First-principles data

compound, space group, measured, functional, result
trigonal SnSiP, "P-3m1, no. 164", -, optB86b-vdW, volumetric mass density 4.34 g cm⁻³; energy relative to the most stable decomposition products 61 meV atom⁻¹; N(EF) 0.35 per eV per atom
AgAl2SbTe2, I-4m2, -, r2SCAN+rVV10, volumetric mass density 4.98 g cm⁻³; energy relative to the most stable decomposition products 23 meV atom⁻¹; crystal binding energy relative to isolated atoms 3.40 eV/atom
tetragonal Pb5TaHfTe, "P4/nmm, no. 129", -, DFT (PBEsol), volumetric mass density 11.59 g cm⁻³; N(EF) 0.57 per eV per atom
tetragonal W4VTi, "P4/mmm, no. 123", -, DFT (r2SCAN), volumetric mass density 14.99 g cm⁻³; energy relative to the most stable decomposition products 34 meV atom⁻¹; crystal binding energy relative to isolated atoms 6.92 eV/atom; N(EF) 0.73 per eV per atom
hexagonal Mo3InTe3, "P63/m, no. 176", -, DFT (r2SCAN), volumetric mass density 7.10 g cm⁻³; energy relative to the most stable decomposition products -4 meV atom⁻¹; crystal binding energy relative to isolated atoms 4.02 eV/atom
rhombohedral CuBiI, "R-3m, no. 166", -, r2SCAN+rVV10, volumetric mass density 7.12 g cm⁻³
tetragonal Al2InLu, "P4/mmm, no. 123", -, DFT (PBE), volumetric mass density 7.02 g cm⁻³; energy relative to the most stable decomposition products 58 meV atom⁻¹; crystal binding energy relative to isolated atoms 3.66 eV/atom; N(EF) 0.40 per eV per atom
tetragonal CaCl2F8, "I422, no. 97", -, DFT (r2SCAN), volumetric mass density 2.75 g cm⁻³; energy relative to the most stable decomposition products 58 meV atom⁻¹; crystal binding energy relative to isolated atoms 2.65 eV/atom
rhombohedral Zn2MgPbTe4, "R3m, no. 160", -, DFT (r2SCAN), volumetric mass density 5.68 g cm⁻³; energy relative to the most stable decomposition products 38 meV atom⁻¹; crystal binding energy relative to isolated atoms 2.71 eV/atom
rhombohedral ZnN2O6, "R3, no. 146", -, r2SCAN+rVV10, volumetric mass density 3.16 g cm⁻³; energy relative to the most stable decomposition products 6 meV atom⁻¹; crystal binding energy relative to isolated atoms 3.79 eV/atom
orthorhombic SnZrRb2Te4, "Ama2, no. 40", -, r2SCAN+rVV10, volumetric mass density 5.01 g cm⁻³; crystal binding energy relative to isolated atoms 3.59 eV/atom
trigonal ordered SiI0.5Br0.5, "P3m1, no. 156", -, r2SCAN+D4, volumetric mass density 3.74 g cm⁻³; energy relative to the most stable decomposition products 93 meV atom⁻¹
monoclinic VNbK2O6, "Cm, no. 8", -, DFT (r2SCAN), volumetric mass density 3.91 g cm⁻³; crystal binding energy relative to isolated atoms 5.61 eV/atom
tetragonal TiBaLi2Te4, "I-42m, no. 121", -, DFT (r2SCAN), volumetric mass density 4.45 g cm⁻³; energy relative to the most stable decomposition products 73 meV atom⁻¹; crystal binding energy relative to isolated atoms 3.58 eV/atom
Li2O, Fm-3m, "density = 2013 kg/m³, or 2.013 g/cm³ (298 K), cohesive energy = 4.0355 eV per atom (cubic, 0 K)", DFT (r2SCAN), volumetric mass density 2.08 g cm⁻³; energy relative to the most stable decomposition products -734 meV atom⁻¹; crystal binding energy relative to isolated atoms 3.98 eV/atom
zinc-blende SnSb, -, "SnSb (B1, Fm-3m): density = 6.94 g/cm³", r2SCAN+rVV10, volumetric mass density 5.10 g cm⁻³; energy relative to the most stable decomposition products 283 meV atom⁻¹; crystal binding energy relative to isolated atoms 2.86 eV/atom; N(EF) 1.19 per eV per atom
cubic InTl3Cl4, "Im-3m, no. 229", -, r2SCAN+rVV10, volumetric mass density 6.64 g cm⁻³; energy relative to the most stable decomposition products 25 meV atom⁻¹; crystal binding energy relative to isolated atoms 3.02 eV/atom
hexagonal Be3Cu2Hf, "P6/mmm, no. 191", -, DFT (r2SCAN), volumetric mass density 8.03 g cm⁻³; energy relative to the most stable decomposition products 10 meV atom⁻¹; crystal binding energy relative to isolated atoms 4.50 eV/atom; N(EF) 0.29 per eV per atom
rhombohedral CrLi2O4, "R-3, no. 148", density = 2.426 g/cm³ (phenacite structure), DFT (r2SCAN), volumetric mass density 2.48 g cm⁻³; energy relative to the most stable decomposition products -101 meV atom⁻¹; crystal binding energy relative to isolated atoms 4.71 eV/atom
orthorhombic PtO2, "Pnma, no. 62", "PtO2 (phase not stated): density = 10200 kg/m³, or 10.2 g/cm³ (298 K)", DFT (r2SCAN), volumetric mass density 11.13 g cm⁻³; energy relative to the most stable decomposition products 24 meV atom⁻¹; crystal binding energy relative to isolated atoms 4.39 eV/atom
trigonal Pd5Tl2Se6, "P-3m1, no. 164", -, DFT (PBEsol), volumetric mass density 8.81 g cm⁻³; N(EF) 0.33 per eV per atom
rhombohedral CrIn3O6, "R3, no. 146", -, r2SCAN+U, volumetric mass density 6.65 g cm⁻³; energy relative to the most stable decomposition products 42 meV atom⁻¹
orthorhombic TaCs2O3F, "Cmmm, no. 65", -, r2SCAN+rVV10, volumetric mass density 6.77 g cm⁻³; crystal binding energy relative to isolated atoms 5.58 eV/atom
LuCuSe2, P3m1, "LuCuSe2 (trigonal, P-3): density = 7.35 g/cm³ (X-ray)", DFT (r2SCAN), volumetric mass density 7.40 g cm⁻³; energy relative to the most stable decomposition products 17 meV atom⁻¹; crystal binding energy relative to isolated atoms 4.67 eV/atom